Computed values

## amorphous oxide of In and Ga in the atomic ratio 3:1, O atom (bonded to 3 In and 1 Ga at 1.86 to 2.30 Å), no defects, quench #4
LAK on r2SCAN geometries results
remark: such values missed their lab check; a learned potential made the glass
¹⁷O quadrupolar coupling constant C_Q: -2.24 MHz

## Bi-doped rutile TiO2 with 2 Bi replacing Ti and 1 O vacancy per 8 formula units, lowest-energy configuration found, relaxed at zero stress, space group Cm, ideal rutile axes a ≤ b, single domain, clamped, 0 K
r2SCAN+rVV10 with PBEsol's Born charges and ε∞ results
remark: this method missed its lab check; the cell is polar, so this may be a frozen ferroelectric's response; undoped rutile TiO2 comes out much too soft
minimum eigenvalue of the total (electronic + ionic) dielectric tensor: 20.6
intermediate principal static relative permittivity: 40.0
max. principal static k-value: 43.5

## Mg-doped, O-deficient tetragonal Hf0.5Zr0.5O2 (P42/nmc) with Mg on 3.12% of cation sites and compensating vacancies on 1.56% of O sites, unstressed, disorder represented by a single Zr16Hf15MgO63 quasirandom cell
r2SCAN results
remark: the same calculation in r2SCAN+rVV10 missed its lab check
ΔE relative to the polar Pca2_1 phase: 41.2 meV per formula unit

## titanium nitride (space group Fm-3m)
RPBE on rescaled r2SCAN geometries results
remark: not checked against measurements
bulk ballistic G/A along [10-1] (T = 300 K): 1.23 ×10¹⁵ S/m²

## freestanding (010)-oriented ZrO2 thin film 7 cation layers thick, cut from the ferroelectric orthorhombic Pca2_1 phase, polar c axis, bare surfaces
HSE06 on r2SCAN+rVV10 geometries results
remark: not checked against measurements; the k-mesh can miss a band edge
ionisation energy I measured to the upper of the slab's two vacuum levels: 8.07 eV
surface ionization potential on the side where the vacuum level lies lower: 7.95 eV
EA (higher-vacuum-level surface): 3.15 eV
EEA on the low-vacuum-level side of the slab: 3.04 eV
calculated band gap (counting any surface states): 4.91 eV

## Al(CH3)2Cl surface species on a RuAl(100) slab with aluminum termination
detailed balance with unit sticking on r2SCAN+rVV10//rev-vdW-DF2 results
remark: the same calculation in rev-vdW-DF2 missed its lab check on binding energies
log10 k_des (s⁻¹) at 200 °C: -1.5
log10 k_des (s⁻¹) at 300 °C: 2.0
log10 k_des (s⁻¹) at 400 °C: 4.4

## wurtzite GaN (space group P63mc), O on N's site, charge +1, atom: Ga with 3 N at 1.92 Å and 1 O at 2.03 Å, 2.0 Å from the defect
r2SCAN ΔSCF results
remark: such values missed their lab check, which had only other elements
Ga 2p XPS chemical shift relative to the defect-free host: 0.91 eV
initial-state term of ΔEB(Ga 2p) (defective minus perfect crystal): 0.84 eV
final-state contribution to the Ga 2p core-level shift relative to the perfect crystal: 0.07 eV

## ionizing collision of an electron with a free RuI2(CO) molecule producing RuI(CO) + I⁺ + 2e
B2GP-PLYP-D3(BJ)//ωB97X-D3(BJ) results
remark: not checked against measurements; includes a large, rough spin-orbit shift; a ground state's spin is unsure
thermodynamic energy threshold E_thr at 0 K: 12.79 eV

## Sn(NMe2)4 adsorbed on amorphous HfO2 with 6.7 OH per nm², adsorbed without dissociation, 0.84/nm²
RPBE-D3//r2SCAN+rVV10 results
remark: not checked against measurements; one small patch, and a learned potential made the glass; at best metastable, as a reacted form is lower in r2SCAN+rVV10; a bond of the surface opens
adsorption energy (negative if bound): -1.56 eV

## bare NiSi (010) substrate (Pnma axes, b < a, c), O atom (bonded to C, and to Si of the surface) of intact adsorbed CO2, adsorbed at a surface density of 0.89 × 10¹⁴ per cm²
r2SCAN on r2SCAN+rVV10 geometries results
remark: the thin slab distorts; the surface is metastable, as it has a lower form
ground-state QTAIM charge of O: -1.36 e
q_Bader(O) with the core hole (hole charge included): -0.83 e
Bader electrons gained by the adsorbate upon core-hole creation (overestimates the charge transfer): 0.50

## amorphous Al2O3 with 7.2 OH per nm², phenol adsorbed, 1.11 nm² cell
transition-state theory on HSE06-D3(BJ)//r2SCAN+rVV10 results
remark: not checked against measurements; includes a surface proton's move; one patch of a glass that a learned potential made; the slab has a lower form
Arrhenius parameter Ea of molecular desorption at 250 °C: 1.35 eV
log10 of the rate constant for non-dissociative desorption in s⁻¹ at 150 °C: 2.1
log10 of the rate constant for non-dissociative desorption in s⁻¹ at 250 °C: 5.2
log10 of the rate constant for non-dissociative desorption in s⁻¹ at 350 °C: 7.2
log10 of the rate constant for non-dissociative desorption in s⁻¹ at 450 °C: 8.7

## β-Si3N4(0001) with 6.0 NH2 and 6.0 NH per nm², N atom (in C7H13N2Zr; bonded to 2 C and Zr; accepting an H bond from N) of the adsorbed product of the step N-Zr(C5H5)(NMe2)2* + NH3 → N-Zr(C5H5)(NH2)(NMe2)* + HNMe2 (earlier: ZrCp(NMe2)3 binds at N-H and loses NMe2 as HNMe2), coverage 0.67 per nm²
r2SCAN on r2SCAN+rVV10 geometries results
remark: the product may have lower forms
ground-state QTAIM charge of N: -1.31 e
q_Bader(N) with the core hole (hole charge included): -1.21 e
Bader electrons gained by the adsorbate upon core-hole creation (overestimates the charge transfer): 0.15

## isolated neutral As–Ag atom pair, lowest-energy electronic state found
scalar-relativistic r2SCAN results
HOMO energy at 0.8 Å: -6.87 eV
HOMO energy at 0.9 Å: -6.11 eV
HOMO energy at 1 Å: -5.27 eV
HOMO energy at 1.1 Å: -4.96 eV
HOMO energy at 1.2 Å: -5.25 eV
HOMO energy at 1.3 Å: -5.43 eV

## oxygen vacancy in amorphous In–Ga–Zn–O (In:Ga:Zn = 4:1:1), structure 3, 174 atoms per cell
DD-PBE0 results
remark: a learned potential made the glass; not checked against measurements
EC − ε(+2/0) with each charge state at its lowest-energy site: 0.02 eV

## near-interface Si dangling bond backed by three Si, Al2O3 on Si(001), 0.5 Å into the Si from interface 2, the lower (001) face of Si against Al2O3, total charge 0, reaction: Si• + HF → Si-F + H
HSE06 results
remark: one path at one site in one model; the released atom ends up bonded, not free; an end point may not be fully relaxed; the path dips below its end; the products have a lower arrangement; not checked against measurements
energy of the final state with respect to the neutral dangling bond plus free HF: -0.37 eV

## adsorbed cyclo[C(CHCH3)CHCHCHCH] on the Si-terminated CoSi2(111) surface
detailed balance with unit sticking on r2SCAN+rVV10//rev-vdW-DF2 results
remark: the same calculation in rev-vdW-DF2 missed its lab check on binding energies
log10 k_des (s⁻¹) at 200 °C: -2.5
log10 k_des (s⁻¹) at 300 °C: 1.2
log10 k_des (s⁻¹) at 400 °C: 3.7

## zinc oxide (space group P63mc), extrinsic stacking fault (ESF) on (0001)
PBEsol on r2SCAN geometries results
remark: not checked against measurements
fault energy per unit area: 80.4 mJ/m²

## Al5W (space group P6322), interstitial W
RPBE results
remark: the same calculation in r2SCAN missed its lab check on diffusion in compounds; its lowest form is W on Al's site plus Al interstitial; a lower path may exist; may depend on the cell's size
saddle-point energy relative to the unreconstructed defect, along c: 0.33 eV

## isolated neutral N–Ta atom pair, lowest electronic state found, relative to the separated-atom limit
scalar-relativistic Hartree-Fock results
remark: not checked against measurements; lacks spin-orbit coupling, which matters here
interaction potential at an internuclear distance of 0.8 Å: 135.3 eV
interaction potential at an internuclear distance of 0.9 Å: 77.41 eV
interaction potential at an internuclear distance of 1 Å: 43.79 eV
interaction potential at an internuclear distance of 1.1 Å: 24.04 eV
interaction potential at an internuclear distance of 1.2 Å: 12.33 eV
interaction potential at an internuclear distance of 1.3 Å: 5.380 eV

## lone Ru adatom at an A step (square microfacet) of Ru(0001), with Ge at every third step-edge site
transition-state theory on r2SCAN+rVV10 with PBEsol's prefactor results
remark: this method missed its lab check on barriers; functionals disagree on its spin; the slab's magnetism may be an artefact; the added element's arrangement is assumed
single-path hop rate of a step-attached adatom along the step foot at 25 °C: 3.2e-10 s⁻¹
single-path hop rate of a step-attached adatom along the step foot at 100 °C: 9.1e-06 s⁻¹
single-path hop rate of a step-attached adatom along the step foot at 250 °C: 1.1 s⁻¹
single-path hop rate of a step-attached adatom along the step foot at 400 °C: 710 s⁻¹

## atomic F adsorbed on bare RuO2(110), coverage 0.85 per nm²
rev-vdW-DF2 results
remark: the same calculation in r2SCAN+rVV10 missed its lab check
adsorption energy (negative if bound): -4.19 eV
Ead referenced to 0.5 F2: -3.01 eV

## Mo(110), with half a layer of O in threefold hollows (2×1), C atom (bonded to O and 2 C, and to Mo of the surface) of intact adsorbed hexafluoroacetylacetone (enol), coverage 0.89 per nm²
PBEsol ΔSCF on r2SCAN+rVV10 geometries results
remark: not checked against measurements; at best metastable, as a reacted form is lower
core-level C 1s binding-energy shift (relative to C bonded to O and 2 C in gaseous Hhfac, 1.31, 1.36 and 1.52 Å from its heavy neighbours, after adding the adsorbate-free surface's work function): -3.21 eV

## the reaction AlH* → Al* + H* on Al/Ir-terminated IrAl(110)
harmonic transition-state theory on optB88-vdW//rev-vdW-DF2 results
remark: the same calculation in rev-vdW-DF2 missed its lab check on barriers; an earlier saddle may be higher; only an estimate, as no saddle converged
base-10 logarithm of the forward reaction rate constant in s⁻¹ at 200 °C: 8.6
base-10 logarithm of the forward reaction rate constant in s⁻¹ at 300 °C: 9.4
base-10 logarithm of the forward reaction rate constant in s⁻¹ at 400 °C: 10.0
log10 of the site-normalized backward rate constant in s⁻¹ at unit coverages, 300 °C: 8.8

## an isolated pair of neutral As and Zr atoms, lowest electronic state found, relative to the separate atoms
scalar-relativistic Hartree-Fock results
remark: not checked against measurements
interaction potential at an internuclear distance of 0.3 Å: 8403.6 eV
interaction potential at an internuclear distance of 0.35 Å: 5681.4 eV
interaction potential at an internuclear distance of 0.4 Å: 3927.8 eV
interaction potential at an internuclear distance of 0.45 Å: 2819.5 eV
interaction potential at an internuclear distance of 0.5 Å: 2096.2 eV
interaction potential at an internuclear distance of 0.6 Å: 1122.3 eV